Q: What does LAK + Boltzmann transport with a constant mean free path give for the hafnium copper silicide HfCuSi [Pnma] (r²SCAN geometry, b < a < c setting) (remark: the same calculation in r2SCAN missed its lab check)?
A: The ordinary weak-field Hall coefficient at 295 K (negative if electron-like) (field along a) is 3.05 ×10⁻¹⁰ m³/C, the ordinary weak-field Hall coefficient at 295 K (negative if electron-like) (field along b) is 3.96 ×10⁻¹⁰ m³/C, the ordinary weak-field Hall coefficient at 295 K (negative if electron-like) (field along c) is 1.48 ×10⁻¹⁰ m³/C and the ordinary weak-field Hall coefficient at 295 K (negative if electron-like) (averaged over directions) is 2.83 ×10⁻¹⁰ m³/C.

Task: estimate the HSE06 + Boltzmann transport with a constant mean free path result for the lanthanum nickel iodide La$_2$Ni$_2$I [P$\bar{6}$m2] (r2SCAN-relaxed structure) (remark: the same calculation in r2SCAN missed its lab check; without dispersion, so weakly bound layers or chains may lie too far apart; the mean Hall coefficient's sign depends on the scattering that is assumed; so anisotropic that a polycrystal's value can lie far from the mean).
Answer: ordinary weak-field Hall coefficient at 295 K (negative if electron-like) (field along a) -1.95 ×10⁻¹⁰ m³/C, ordinary weak-field Hall coefficient at 295 K (negative if electron-like) (field along c) 7.06 ×10⁻¹⁰ m³/C and ordinary weak-field Hall coefficient at 295 K (negative if electron-like) (averaged over directions) 1.05 ×10⁻¹⁰ m³/C

Task: estimate the r2SCAN + SOC + Boltzmann transport with a constant mean free path result for YMgIn intermetallic [P$\bar{6}$2m] (r2SCAN-relaxed structure) (remark: the same calculation in r2SCAN missed its lab check; the mean Hall coefficient's sign depends on the scattering that is assumed; so anisotropic that a polycrystal's value can lie far from the mean).
Answer: ordinary weak-field Hall coefficient at 295 K (negative if electron-like) (field along a) -47.4 ×10⁻¹⁰ m³/C, ordinary weak-field Hall coefficient at 295 K (negative if electron-like) (field along c) 41.5 ×10⁻¹⁰ m³/C and ordinary weak-field Hall coefficient at 295 K (negative if electron-like) (averaged over directions) -17.8 ×10⁻¹⁰ m³/C

Q: What does LAK + Boltzmann transport with a constant relaxation time give for the hafnium cobalt silicide HfCo$_2$Si$_2$ [I4/mmm] (r2SCAN-relaxed structure) (remark: the same calculation in r2SCAN missed its lab check on Hall coefficients for a constant mean free path; a component's sign depends on the scattering that is assumed)?
A: The ordinary weak-field Hall coefficient at 295 K (negative if electron-like) (field along a) is 1.44 ×10⁻¹⁰ m³/C, the ordinary weak-field Hall coefficient at 295 K (negative if electron-like) (field along c) is 1.26 ×10⁻¹⁰ m³/C and the ordinary weak-field Hall coefficient at 295 K (negative if electron-like) (averaged over directions) is 1.38 ×10⁻¹⁰ m³/C.

Q: What does HSE06 + Boltzmann transport with a constant mean free path give for BaAu intermetallic [Pnma] (crystal structure from r²SCAN, cell edges b, c, a in order of increasing length) (remark: the same calculation in r2SCAN missed its lab check; the mean Hall coefficient's sign depends on the scattering that is assumed)?
A: The ordinary weak-field Hall coefficient at 295 K (negative if electron-like) (field along a) is -1.23 ×10⁻¹⁰ m³/C, the ordinary weak-field Hall coefficient at 295 K (negative if electron-like) (field along b) is -4.58 ×10⁻¹⁰ m³/C, the ordinary weak-field Hall coefficient at 295 K (negative if electron-like) (field along c) is 1.63 ×10⁻¹⁰ m³/C and the ordinary weak-field Hall coefficient at 295 K (negative if electron-like) (averaged over directions) is -1.39 ×10⁻¹⁰ m³/C.

Task: estimate the r2SCAN + SOC + Boltzmann transport with a constant mean free path result for silver orthoborate [R32] (r2SCAN-relaxed structure) (remark: the same calculation in r2SCAN missed its lab check; the lattice has imaginary phonons at 295 K in one or more functionals; a component's sign depends on the scattering that is assumed).
Answer: ordinary weak-field Hall coefficient at 295 K (negative if electron-like) (field along a) 13.0 ×10⁻¹⁰ m³/C, ordinary weak-field Hall coefficient at 295 K (negative if electron-like) (field along c) -74.9 ×10⁻¹⁰ m³/C and ordinary weak-field Hall coefficient at 295 K (negative if electron-like) (averaged over directions) -16.3 ×10⁻¹⁰ m³/C

Task: estimate the r2SCAN + Boltzmann transport with a constant mean free path result for BaAu$_5$ intermetallic [P6/mmm] (r2SCAN-relaxed structure) (remark: this method missed its lab check; a component's sign depends on the scattering that is assumed; so anisotropic that a polycrystal's value can lie far from the mean).
Answer: ordinary weak-field Hall coefficient at 295 K (negative if electron-like) (field along a) -0.373 ×10⁻¹⁰ m³/C, ordinary weak-field Hall coefficient at 295 K (negative if electron-like) (field along c) -3.68 ×10⁻¹⁰ m³/C and ordinary weak-field Hall coefficient at 295 K (negative if electron-like) (averaged over directions) -1.48 ×10⁻¹⁰ m³/C

Q: What does LAK + Boltzmann transport with a constant mean free path give for Ba$_5$Al$_5$Pb intermetallic [P$\bar{6}$m2] (r2SCAN-relaxed structure) (remark: the same calculation in r2SCAN missed its lab check)?
A: The ordinary weak-field Hall coefficient at 295 K (negative if electron-like) (field along a) is 14.1 ×10⁻¹⁰ m³/C, the ordinary weak-field Hall coefficient at 295 K (negative if electron-like) (field along c) is -2.49 ×10⁻¹⁰ m³/C and the ordinary weak-field Hall coefficient at 295 K (negative if electron-like) (averaged over directions) is 8.54 ×10⁻¹⁰ m³/C.

Task: estimate the LAK + Boltzmann transport with a constant mean free path result for In$_2$Bi intermetallic [P6$_3$/mmc] (r2SCAN-relaxed structure) (remark: the same calculation in r2SCAN missed its lab check; without dispersion, so weakly bound layers or chains may lie too far apart; a component's sign depends on the scattering that is assumed).
Answer: ordinary weak-field Hall coefficient at 295 K (negative if electron-like) (field along a) -5.08 ×10⁻¹⁰ m³/C, ordinary weak-field Hall coefficient at 295 K (negative if electron-like) (field along c) -2.21 ×10⁻¹⁰ m³/C and ordinary weak-field Hall coefficient at 295 K (negative if electron-like) (averaged over directions) -4.12 ×10⁻¹⁰ m³/C

Task: estimate the PBEsol + Boltzmann transport with a constant mean free path result for the rhodium indium lead sulfide Rh$_3$InPbS$_2$ [R$\bar{3}$m] (r2SCAN-relaxed structure) (remark: the same calculation in r2SCAN missed its lab check; a component's sign depends on the scattering that is assumed; so anisotropic that a polycrystal's value can lie far from the mean).
Answer: ordinary weak-field Hall coefficient at 295 K (negative if electron-like) (field along a) 21.1 ×10⁻¹⁰ m³/C, ordinary weak-field Hall coefficient at 295 K (negative if electron-like) (field along c) -15.8 ×10⁻¹⁰ m³/C and ordinary weak-field Hall coefficient at 295 K (negative if electron-like) (averaged over directions) 8.83 ×10⁻¹⁰ m³/C

Task: estimate the HSE06 + Boltzmann transport with a constant relaxation time result for rutile niobium dioxide [P4$_2$/mnm] (r2SCAN-relaxed structure) (remark: the same calculation in r2SCAN missed its lab check on Hall coefficients for a constant mean free path; the lattice has imaginary phonons at 295 K in one or more functionals; so anisotropic that a polycrystal's value can lie far from the mean).
Answer: ordinary weak-field Hall coefficient at 295 K (negative if electron-like) (field along a) -1.80 ×10⁻¹⁰ m³/C, ordinary weak-field Hall coefficient at 295 K (negative if electron-like) (field along c) -11.1 ×10⁻¹⁰ m³/C and ordinary weak-field Hall coefficient at 295 K (negative if electron-like) (averaged over directions) -4.89 ×10⁻¹⁰ m³/C

Q: What does r2SCAN + SOC + Boltzmann transport with a constant relaxation time give for LiRhGa2 [Fm-3m] (r2SCAN structure) (remark: the same calculation in r2SCAN missed its lab check on Hall coefficients for a constant mean free path)?
A: The ordinary weak-field Hall coefficient at 295 K (negative if electron-like) is 0.976 ×10⁻¹⁰ m³/C.